First-principles data

Calculations on Zn at the Σ3(112)[1-10] symmetric tilt GB in fcc Ir (on Ir sites, solute coverage 2.76 atoms/nm²) with r2SCAN yield a nearest-neighbor Zn-Ir distance (shortest) of 2.67 Å, a Zn solute Bader net charge of 0.71 e and a segregation-induced normal expansion of the grain boundary, relative to the undecorated boundary of -0.02 Å.